Relaxed structures from a DFT study of an As vacancy near the interface of Al2O3 on In0.5Ga0.5As(110)

They can include metastable forms and reference structures, such as a clean host or a free molecule. Learned potentials proposed many of the starting structures, and made any amorphous part.

A periodic cell (Al60As53Ga30H4In24O90, charge +1), relaxed in r2SCAN:
261
Lattice="11.849 0 0 0 12.4576 0 0.4713 -0.3127 30.4117" pbc="T T T"
As 1.656 4.117 0.151
As 1.637 8.224 0.187
As 7.361 8.267 0.188
As 1.637 12.425 0.316
As 7.819 4.151 0.436
Ga 3.099 6.179 0.494
Ga 9.075 1.911 0.653
Ga 8.899 6.463 0.67
Ga 8.937 10.039 0.731
Ga 2.735 10.289 0.835
As 7.729 12.287 0.804
Ga 2.759 2.085 0.878
H 8.535 12.301 2.087
In 0.226 4.113 2.362
In 0.281 8.205 2.437
In 6.122 4.149 2.505
In 6.062 8.195 2.476
In 0.174 12.344 2.504
As 10.489 2.016 2.644
As 4.46 2.099 2.636
As 4.439 6.146 2.593
As 10.443 6.186 2.566
As 4.407 10.239 2.631
As 10.451 10.227 2.649
In 5.848 12.38 2.706
As 1.697 4.086 4.588
As 7.671 4.072 4.633
Ga 9.044 6.151 4.644
As 1.746 8.187 4.626
As 7.64 8.206 4.6
As 1.73 12.368 4.642
Ga 3.067 2.023 4.706
Ga 9.011 1.986 4.669
Ga 3.13 6.122 4.67
Ga 3.071 10.277 4.715
Ga 8.999 10.279 4.663
As 7.612 12.367 4.683
In 0.128 4.047 6.687
In 6.074 4.045 6.726
As 4.464 6.108 6.746
As 10.373 6.119 6.737
In 0.119 8.194 6.676
In 6.054 8.188 6.697
As 10.381 10.284 6.717
In 0.13 12.367 6.716
As 4.447 1.985 6.773
As 10.368 1.973 6.755
As 4.464 10.273 6.756
In 6.043 12.364 6.783
Ga 3.082 1.964 8.845
Ga 9.015 1.967 8.843
As 1.705 4.032 8.805
As 7.637 4.03 8.842
Ga 3.082 6.109 8.791
Ga 9.011 6.104 8.813
As 1.717 8.186 8.764
As 7.654 8.183 8.79
Ga 3.084 10.263 8.806
Ga 8.998 10.271 8.762
As 1.718 12.342 8.812
As 7.651 12.35 8.854
As 10.405 10.26 10.816
In 12.002 -0.09 10.913
In 6.039 4.006 10.935
In 11.952 4.014 10.891
As 4.445 6.1 10.863
As 10.354 6.096 10.903
In 6.052 8.169 10.86
In 11.993 8.151 10.854
As 4.478 10.25 10.859
In 6.059 12.332 10.935
As 4.434 1.933 10.951
As 10.343 1.943 10.95
Ga 8.819 10.244 12.651
Ga 3.059 6.107 12.896
Ga 3.115 10.251 12.902
Ga 3.061 1.922 13.039
As 1.728 4.02 12.958
Ga 8.987 6.044 12.982
As 7.623 8.14 13.016
As 1.692 8.211 12.955
As 1.718 12.277 13.014
Ga 9.013 1.931 13.072
As 7.588 3.994 13.072
As 7.605 12.32 13.101
In 11.685 8.668 14.814
In 11.685 11.734 14.845
As 10.575 1.755 15.005
In 11.99 4.019 15.035
As 4.333 6.094 14.994
As 10.436 6.231 14.966
As 4.437 10.256 15.041
In 5.949 8.148 15.071
As 4.408 1.934 15.163
In 5.972 4.022 15.189
In 6.098 -0.123 15.318
Ga 2.483 6.371 16.625
Ga 2.725 9.999 16.805
Ga 2.742 1.946 17
As 7.964 3.777 16.977
Ga 9.07 5.977 17.01
As 1.543 12.221 16.956
As 1.014 8.271 17.056
As 7.511 7.945 17.208
Ga 9.7 1.716 17.323
As 1.456 4.179 17.306
As 7.74 0.067 17.376
Ga 8.51 10.251 17.456
O 3.469 6.679 18.237
H 3.485 9.501 18.201
H 7.307 3.885 18.344
O 10.302 10.015 18.25
O 10.814 2.846 18.474
O 3.382 1.464 18.871
O 9.974 5.576 18.855
O 10.461 0.511 18.982
O 4.971 4.115 19.075
Al 11.348 4.469 19.12
Al 11.018 11.37 19.143
Al 2.111 0.14 19.292
Al 3.799 5.369 19.35
Al 3.853 8.002 19.361
Al 7.048 8.457 19.642
O 5.26 9.103 19.571
O 8.071 9.93 19.55
Al 9.824 9.111 19.735
O 0.783 11.187 19.781
Al 4.01 2.734 19.944
O 8.791 7.725 19.919
Al 11.167 1.844 19.969
O 6.303 11.595 20.071
O 2.791 4.149 20.196
O 3.234 11.277 20.197
O 1.105 1.373 20.259
Al 6.233 4.067 20.335
Al 8.997 6.068 20.255
O 2.298 8.376 20.306
O 5.93 2.341 20.381
O 0.689 5.707 20.39
O 4.566 6.633 20.364
Al 4.897 10.642 20.377
O 7.342 5.438 20.488
Al 1.914 10.107 20.534
O 11.335 8.574 20.643
Al 6.326 0.72 20.749
O 10.935 3.623 20.749
O 10.069 10.75 20.73
Al 8.113 11.226 20.736
Al 0.819 7.404 20.876
O 8.061 0.558 21.087
O 6.728 7.985 21.397
Al 1.672 4.638 21.476
Al 5.892 6.386 21.539
O 3.551 2.176 21.635
O 10.668 1.193 21.665
Al 1.864 1.807 21.785
O 5.406 4.574 21.84
O 9.827 5.96 21.868
Al 11.214 9.986 21.958
O 5.236 0.428 22.051
O 4.985 10.204 22.125
Al 9.015 1.436 22.227
Al 10.209 4.23 22.249
O 1.221 9.984 22.154
O 7.772 10.495 22.355
O 1.147 3.226 22.505
O 8.747 3.167 22.605
Al 6.465 9.272 22.563
O 2.628 5.473 22.694
O 0.579 7.095 22.689
O 1.424 0.52 22.948
Al 11.476 0.445 23.048
Al 4.818 1.993 22.973
Al 10.641 7.175 22.999
O 5.166 6.65 23.115
O 10.437 8.906 23.147
Al 4.76 11.635 23.244
Al 4.33 5.064 23.31
O 11.046 11.264 23.278
O 8.946 0.455 23.7
O 11.142 4.417 23.72
Al 1.978 9.687 23.723
O 2.895 8.204 23.833
O 6.453 1.984 23.864
Al 1.969 6.644 23.905
Al 7.971 11.399 23.924
O 4.28 3.443 24.01
O 4.091 0.758 24.137
Al 7.591 3.323 24.107
O 3.214 10.922 24.139
O 6.154 8.749 24.188
O 6.274 11.71 24.168
Al 0.475 3.022 24.296
O 11.182 1.589 24.35
Al 4.534 7.673 24.396
Al 2.35 0.587 24.48
O 6.903 4.775 24.642
O 10.139 6.747 24.623
Al 10.722 10.055 24.581
O 2.071 2.265 24.942
O 3.619 6.043 24.894
O 0.697 9.699 24.903
O 8.868 10.285 24.935
Al 9.506 1.3 25.226
Al 6.015 0.683 25.27
O 8.821 2.943 25.341
Al 11.244 5.363 25.266
O 0.919 6.422 25.384
Al 3.704 2.825 25.558
O 12.097 3.863 25.858
Al 6.561 8.527 25.908
O 2.057 -0.171 26.035
O 7.732 0.493 25.954
Al 3.335 11.061 25.98
O 7.534 7.032 26.069
O 4.825 8.199 26.119
Al 9.284 7.06 26.16
O 5.021 1.832 26.321
Al 6.854 5.335 26.28
O 4.95 11.505 26.289
O 10.775 10.348 26.353
Al 3.79 5.638 26.634
O 3 4.014 26.725
O 10.21 5.675 26.762
O 2.525 9.74 26.818
Al 0.655 9.973 26.762
Al 8.991 10.128 26.774
O 10.1 1.446 26.872
O 7.145 9.849 26.915
Al 8.995 3.079 27.149
O 5.38 5.466 27.077
Al 1.189 6.845 27.137
Al 1.331 3.693 27.255
O 9.458 8.401 27.286
O 2.907 6.99 27.423
O 7.742 4.337 27.474
Al 3.742 8.593 27.509
O 12.154 8.304 27.578
Al 7.93 0.368 27.724
Al 5.767 10.767 27.683
Al 1.763 0.344 27.814
O 0.952 1.998 27.816
O 0.754 5.297 27.948
O 0.499 11.483 27.955
O 9.086 11.493 27.973
Al 4.964 1.244 28.075
O 3.402 0.566 28.237
Al 11.093 1.88 28.244
O 6.289 -0.089 28.288
O 8.049 2.019 28.265
O 10.411 3.531 28.314
Al 10.867 5.232 28.354
O 4.745 9.614 28.467
Al 10.672 8.275 28.625
Al 6.958 3.349 28.847
Al 10.729 11.503 28.794
O 5.432 2.607 29.012
O 10.518 6.627 29.356
O 10.702 0.733 29.506
O 10.588 9.833 29.496
H 4.646 5.874 29.764

A periodic cell (Al60As53Ga30H4In24O90, net moment 1 μB), relaxed in r2SCAN:
261
Lattice="11.849 0 0 0 12.4576 0 0.4713 -0.3127 30.4117" pbc="T T T"
As 1.718 4.119 0.161
As 1.691 8.217 0.229
As 7.408 8.271 0.225
As 1.702 12.422 0.319
As 7.852 4.152 0.444
Ga 3.165 6.177 0.514
Ga 9.114 1.912 0.669
Ga 8.943 6.463 0.7
Ga 8.987 10.043 0.755
As 7.775 12.285 0.83
Ga 2.827 2.086 0.881
Ga 2.793 10.285 0.857
H 8.589 12.303 2.108
In 0.301 4.112 2.381
In 6.19 4.152 2.544
In 0.353 8.201 2.496
In 6.125 8.196 2.521
In 0.251 12.349 2.517
As 10.553 2.017 2.644
As 4.53 2.1 2.643
As 4.503 6.147 2.614
As 10.51 6.183 2.583
As 10.525 10.231 2.649
As 4.469 10.239 2.652
In 5.912 12.377 2.752
As 1.775 4.089 4.606
As 7.724 8.207 4.624
Ga 3.153 2.029 4.723
Ga 9.091 1.983 4.686
As 7.761 4.077 4.654
Ga 3.208 6.126 4.7
Ga 9.135 6.157 4.68
As 1.814 8.186 4.7
Ga 3.147 10.274 4.744
Ga 9.091 10.277 4.673
As 1.815 12.373 4.651
As 7.692 12.361 4.711
In 0.216 4.046 6.715
In 6.157 8.187 6.738
As 10.476 10.281 6.713
In 0.219 12.365 6.729
As 4.556 1.994 6.775
As 10.461 1.972 6.757
In 6.181 4.055 6.762
As 4.556 6.11 6.763
As 10.472 6.125 6.777
In 0.224 8.198 6.802
As 4.553 10.265 6.775
In 6.138 12.36 6.83
As 1.798 4.029 8.821
Ga 3.17 6.101 8.807
As 7.768 8.192 8.815
Ga 3.178 10.263 8.832
Ga 9.127 10.271 8.776
As 1.845 12.359 8.788
Ga 3.199 1.972 8.851
Ga 9.135 1.963 8.866
As 7.765 4.035 8.862
Ga 9.129 6.12 8.874
As 1.811 8.172 8.927
As 7.767 12.35 8.877
As 4.581 6.093 10.825
As 4.619 10.271 10.836
As 10.574 10.282 10.753
In 0.302 -0.097 10.89
As 4.545 1.921 10.948
In 0.205 4.014 10.92
In 6.142 3.99 10.931
In 6.174 8.176 10.896
As 10.466 1.933 10.962
As 10.436 6.085 11.004
In 6.219 12.341 10.996
In 0.203 8.163 11.053
Ga 3.269 6.05 12.879
Ga 3.348 10.328 12.917
Ga 3.167 1.912 13.036
As 1.836 4.034 12.985
Ga 8.968 6.036 13.049
As 7.685 8.121 13.02
As 1.84 12.281 13.017
Ga 9.075 1.934 13.065
As 7.651 3.962 13.075
As 2.003 8.215 13.1
In 9.471 10.194 13.149
As 7.767 12.319 13.114
In 11.669 11.903 14.757
As 10.608 1.9 14.998
In 11.988 4.11 14.99
As 4.491 6.021 14.991
As 4.701 10.311 15.001
As 10.349 6.223 15.085
In 6.072 8.094 15.082
As 4.501 1.857 15.176
In 6.067 3.914 15.2
Ga 10.706 8.761 15.211
In 6.361 -0.095 15.348
As 1.35 8.371 15.479
Ga 2.526 6.253 16.425
Ga 2.806 10.165 16.498
Ga 9.188 9.882 16.825
As 1.535 12.251 16.906
Ga 2.792 1.932 16.96
As 7.95 3.598 17.071
Ga 8.928 5.846 17.063
Ga 9.721 1.606 17.312
As 1.448 4.181 17.274
As 7.516 7.868 17.253
As 8.076 12.112 17.299
H 3.093 9.376 17.945
O 3.179 6.723 18.166
H 7.219 3.683 18.413
O 10.419 9.88 18.379
O 10.841 2.828 18.48
O 3.336 1.47 18.86
O 9.898 5.522 18.894
O 10.497 0.495 18.992
O 4.828 4.143 19.014
Al 11.291 4.454 19.13
Al 3.597 5.366 19.243
Al 10.95 11.329 19.216
Al 2.062 0.144 19.263
Al 3.705 8.015 19.272
O 5.096 9.135 19.454
Al 6.968 8.473 19.573
O 7.996 9.893 19.675
Al 9.677 9.114 19.795
O 0.748 11.212 19.773
Al 3.924 2.754 19.931
O 8.707 7.688 19.942
Al 11.162 1.837 19.971
O 6.223 11.652 20.006
O 2.675 4.135 20.189
Al 6.121 4.098 20.243
O 4.412 6.632 20.247
O 2.164 8.405 20.246
O 3.182 11.282 20.162
O 1.086 1.373 20.266
O 5.841 2.368 20.32
Al 8.905 6.045 20.266
Al 4.843 10.657 20.314
O 0.623 5.737 20.392
O 7.232 5.447 20.46
Al 1.858 10.138 20.541
Al 6.258 0.759 20.717
O 11.212 8.549 20.733
Al 8.031 11.254 20.709
O 10.928 3.622 20.771
O 10.017 10.785 20.775
Al 0.731 7.424 20.912
O 7.994 0.593 21.062
O 6.565 8.006 21.316
Al 5.745 6.405 21.441
Al 1.579 4.638 21.476
O 3.509 2.188 21.635
O 10.628 1.193 21.665
Al 1.83 1.808 21.79
O 5.273 4.589 21.761
O 9.752 5.949 21.883
Al 11.139 9.986 21.987
O 5.215 0.461 22.052
O 4.939 10.239 22.079
Al 8.97 1.437 22.209
O 1.162 9.991 22.158
Al 10.168 4.231 22.253
O 7.704 10.525 22.355
O 1.103 3.216 22.521
Al 6.408 9.283 22.508
O 8.712 3.167 22.605
O 2.54 5.475 22.691
O 0.513 7.103 22.715
O 1.386 0.521 22.954
Al 11.436 0.452 23.048
Al 4.779 2.014 22.965
O 5.071 6.659 23.047
Al 10.567 7.19 22.991
O 10.376 8.92 23.201
Al 4.729 11.654 23.222
Al 4.25 5.069 23.256
O 11.009 11.275 23.305
O 8.894 0.467 23.69
O 11.104 4.42 23.722
Al 1.931 9.703 23.722
O 2.841 8.215 23.818
O 6.413 2.007 23.868
Al 1.912 6.655 23.906
Al 7.923 11.406 23.916
O 4.242 3.464 23.997
O 4.052 0.776 24.131
Al 7.564 3.336 24.101
O 6.114 8.741 24.14
O 3.185 10.928 24.127
O 6.227 11.725 24.173
Al 0.433 3.027 24.296
O 11.143 1.592 24.353
Al 4.488 7.677 24.358
Al 2.315 0.6 24.48
O 6.886 4.793 24.634
O 10.091 6.742 24.623
Al 10.685 10.075 24.608
O 2.035 2.275 24.948
O 3.575 6.057 24.873
O 0.664 9.721 24.917
O 8.833 10.321 24.951
Al 9.463 1.305 25.217
Al 5.984 0.706 25.26
O 8.789 2.953 25.34
Al 11.205 5.372 25.262
O 0.878 6.429 25.394
Al 3.673 2.837 25.545
O 12.06 3.871 25.857
Al 6.521 8.54 25.869
O 2.032 -0.164 26.033
O 7.695 0.515 25.955
Al 3.304 11.063 25.965
O 7.497 7.048 26.059
O 4.785 8.217 26.083
Al 9.247 7.065 26.159
O 4.993 1.852 26.315
Al 6.824 5.345 26.273
O 4.91 11.515 26.293
O 10.743 10.35 26.382
Al 3.758 5.651 26.608
O 2.971 4.028 26.711
O 10.178 5.685 26.767
O 2.5 9.747 26.816
Al 0.631 9.979 26.773
Al 8.95 10.132 26.783
O 10.065 1.442 26.864
O 7.105 9.851 26.898
Al 8.964 3.088 27.144
O 5.346 5.487 27.058
Al 1.161 6.847 27.144
Al 1.306 3.7 27.242
O 9.423 8.403 27.289
O 2.881 6.997 27.415
O 7.71 4.347 27.476
Al 3.72 8.597 27.493
O 12.133 8.308 27.587
Al 7.901 0.379 27.723
Al 5.736 10.775 27.675
Al 1.744 0.357 27.809
O 0.926 2.008 27.809
O 0.732 5.295 27.951
O 0.484 11.495 27.957
O 9.048 11.498 27.98
Al 4.944 1.264 28.07
O 3.377 0.604 28.229
Al 11.066 1.883 28.227
O 6.26 -0.08 28.284
O 8.03 2.028 28.27
O 10.387 3.534 28.3
Al 10.843 5.235 28.351
O 4.726 9.609 28.456
Al 10.643 8.279 28.623
Al 10.706 11.507 28.781
Al 6.952 3.359 28.867
O 5.424 2.617 29.018
O 10.518 6.631 29.356
O 10.697 0.735 29.493
O 10.583 9.84 29.486
H 4.713 5.877 29.784

A periodic cell (Al60As53Ga30H4In24O90, charge -1), relaxed in r2SCAN:
261
Lattice="11.849 0 0 0 12.4576 0 0.4713 -0.3127 30.4117" pbc="T T T"
As 1.677 4.079 0.172
As 1.649 8.175 0.238
As 7.393 8.248 0.201
As 1.668 12.377 0.324
As 7.84 4.141 0.445
Ga 3.123 6.136 0.517
Ga 9.101 1.9 0.65
Ga 8.934 6.448 0.69
Ga 8.963 10.034 0.731
Ga 2.767 10.24 0.848
As 7.753 12.273 0.816
Ga 2.781 2.04 0.884
H 8.555 12.29 2.101
In 0.26 4.075 2.389
In 6.155 4.117 2.531
In 0.314 8.168 2.504
In 6.095 8.156 2.493
In 0.21 12.31 2.517
As 10.512 1.98 2.646
As 4.492 2.063 2.636
As 4.466 6.111 2.61
As 10.473 6.149 2.59
As 4.435 10.196 2.644
As 10.481 10.195 2.64
In 5.874 12.339 2.732
As 1.73 4.044 4.608
As 7.67 8.158 4.609
As 1.771 12.327 4.648
Ga 9.033 1.935 4.679
Ga 3.108 1.983 4.719
As 7.701 4.031 4.657
Ga 3.163 6.081 4.697
Ga 9.083 6.11 4.678
As 1.769 8.143 4.706
Ga 3.106 10.229 4.738
Ga 9.038 10.229 4.656
As 7.636 12.312 4.702
As 10.398 1.913 6.747
In 0.15 3.986 6.707
In 6.094 8.13 6.721
As 10.42 10.226 6.69
In 0.162 12.31 6.72
As 4.487 1.936 6.78
In 6.113 4.002 6.771
As 4.484 6.059 6.771
As 10.418 6.073 6.771
In 0.171 8.145 6.807
As 4.49 10.211 6.777
In 6.077 12.307 6.825
Ga 9.066 10.215 8.748
As 1.715 3.953 8.816
Ga 3.07 6.03 8.809
As 7.699 8.134 8.792
Ga 3.096 10.203 8.832
As 1.747 12.286 8.805
Ga 3.123 1.899 8.863
Ga 9.072 1.902 8.86
As 7.713 3.982 8.857
Ga 9.071 6.07 8.87
As 7.7 12.292 8.87
As 1.72 8.118 8.956
As 4.481 5.988 10.812
In 6.039 8.074 10.829
As 4.552 10.212 10.815
As 10.401 10.199 10.791
As 4.497 1.872 10.939
In 6.105 3.927 10.94
In 11.99 3.959 10.932
In 0.185 12.264 10.917
As 10.402 1.872 10.954
As 10.361 6.019 11.006
In 6.161 12.278 11.008
In 11.955 8.117 11.111
Ga 3.2 6.006 12.893
As 7.54 8.006 12.926
Ga 9.116 9.956 12.883
Ga 3.298 10.286 12.91
Ga 3.106 1.907 13.012
As 1.751 4.002 13.009
As 1.825 12.267 12.972
Ga 9.032 1.798 13.067
As 7.598 3.849 13.096
Ga 8.914 5.955 13.081
As 1.949 8.176 13.131
As 7.748 12.137 13.091
In 11.74 11.88 14.754
As 10.587 1.816 14.988
In 11.846 4.106 14.991
As 4.448 5.985 14.996
As 10.342 6.296 15.05
In 10.564 9.28 14.952
As 4.668 10.295 14.984
In 6.037 8.071 15.086
As 4.399 1.812 15.179
In 5.998 3.871 15.228
In 6.327 -0.106 15.336
As 1.28 8.294 15.518
Ga 2.508 6.24 16.467
Ga 2.797 10.026 16.484
Ga 9.011 10.034 16.883
Ga 2.738 1.979 17.017
As 7.931 3.661 17.04
Ga 8.918 5.908 17.015
As 1.557 12.159 16.962
Ga 9.633 1.588 17.284
As 1.357 4.163 17.276
As 7.478 7.894 17.27
As 7.894 12.258 17.406
H 3.149 9.345 17.962
O 3.197 6.727 18.193
O 10.482 9.957 18.305
H 7.263 3.71 18.42
O 10.679 2.782 18.514
Al 11.454 11.402 18.492
O 10.616 0.398 18.855
O 3.396 1.511 18.859
O 9.889 5.548 18.877
O 4.878 4.191 19.02
Al 11.213 4.398 19.084
Al 2.183 0.158 19.307
Al 3.649 5.408 19.288
Al 3.752 8.048 19.28
O 5.132 9.175 19.486
Al 7.046 8.559 19.587
O 8.029 10.007 19.595
Al 9.774 9.304 19.795
O 0.818 11.219 19.75
Al 11.187 1.726 19.905
Al 3.991 2.797 19.932
O 8.808 7.825 19.939
O 6.239 11.677 20.038
O 1.135 1.384 20.236
O 2.722 4.161 20.189
Al 6.191 4.151 20.235
Al 8.955 6.168 20.249
O 3.234 11.332 20.222
O 5.898 2.415 20.333
O 4.466 6.676 20.263
O 2.244 8.459 20.281
O 0.712 5.831 20.418
Al 4.885 10.684 20.36
O 7.282 5.53 20.463
Al 1.897 10.176 20.576
Al 6.321 0.788 20.703
O 11.302 8.634 20.73
O 11.022 3.67 20.754
Al 8.156 11.267 20.765
Al 0.793 7.496 20.932
O 9.926 10.748 20.943
O 8.052 0.629 21.046
O 6.628 8.068 21.33
Al 5.81 6.459 21.441
Al 1.604 4.689 21.456
O 10.668 1.203 21.618
O 3.553 2.204 21.613
Al 1.867 1.85 21.764
O 5.333 4.632 21.759
O 9.804 6.014 21.866
Al 11.151 10.041 21.997
O 5.307 0.518 22.077
O 4.952 10.282 22.134
Al 9.022 1.478 22.187
Al 10.236 4.293 22.207
O 1.194 10.054 22.183
O 7.678 10.576 22.399
O 1.161 3.254 22.511
Al 6.423 9.321 22.538
O 8.782 3.217 22.576
O 2.577 5.513 22.689
O 0.562 7.172 22.743
O 1.427 0.561 22.924
Al 4.824 2.068 22.937
Al 11.484 0.481 23.014
O 5.112 6.705 23.046
Al 10.615 7.242 22.996
Al 4.286 5.113 23.239
O 10.429 8.961 23.242
Al 4.779 11.723 23.25
O 11.066 11.325 23.358
O 8.921 0.517 23.678
O 11.158 4.465 23.693
Al 1.955 9.744 23.733
O 2.882 8.264 23.847
O 6.474 2.1 23.855
Al 1.951 6.695 23.906
Al 7.95 11.454 23.934
O 4.278 3.505 23.983
O 4.086 0.843 24.112
Al 7.652 3.413 24.066
O 3.177 11.01 24.136
O 6.138 8.775 24.172
O 6.259 11.807 24.239
O 11.176 1.639 24.304
Al 0.48 3.058 24.264
Al 4.525 7.706 24.372
Al 2.356 0.591 24.459
O 6.957 4.851 24.618
O 10.121 6.76 24.619
Al 10.726 10.115 24.631
O 2.06 2.277 24.936
O 3.615 6.088 24.871
O 0.707 9.753 24.95
O 8.866 10.381 24.977
Al 6.109 0.86 25.21
Al 9.528 1.355 25.191
Al 11.241 5.396 25.245
O 8.853 3.005 25.322
O 0.919 6.448 25.398
Al 3.698 2.838 25.511
O 12.09 3.889 25.834
Al 6.548 8.558 25.895
O 2.058 -0.134 26.041
O 7.759 0.596 25.952
Al 3.292 11.057 25.98
O 7.529 7.068 26.073
O 4.82 8.21 26.112
Al 9.281 7.077 26.155
O 5.031 1.858 26.298
Al 6.863 5.365 26.267
O 4.889 11.407 26.345
O 10.771 10.345 26.416
Al 3.794 5.658 26.599
O 3.004 4.033 26.688
O 10.125 1.483 26.841
O 10.219 5.699 26.761
Al 0.657 9.976 26.798
Al 8.976 10.141 26.797
O 2.514 9.741 26.856
O 7.14 9.854 26.934
O 5.381 5.471 27.049
Al 9.008 3.104 27.132
Al 1.198 6.852 27.147
Al 1.337 3.707 27.211
O 9.448 8.405 27.297
O 2.917 6.995 27.427
O 7.747 4.356 27.464
Al 3.755 8.6 27.515
O 12.159 8.303 27.604
Al 7.92 0.395 27.715
Al 5.747 10.752 27.712
Al 1.768 0.38 27.798
O 0.953 2.028 27.807
O 0.768 5.295 27.946
O 0.512 11.512 27.962
O 9.072 11.524 27.975
Al 4.968 1.263 28.052
Al 11.095 1.902 28.23
O 6.283 -0.077 28.268
O 3.393 0.635 28.253
O 8.076 2.04 28.264
O 10.413 3.551 28.31
Al 10.88 5.246 28.345
O 4.764 9.569 28.523
Al 10.666 8.279 28.627
Al 6.981 3.365 28.843
Al 10.729 11.517 28.771
O 5.457 2.621 28.987
O 10.534 6.629 29.361
O 10.709 0.748 29.488
O 10.588 9.848 29.481
H 4.665 5.836 29.781
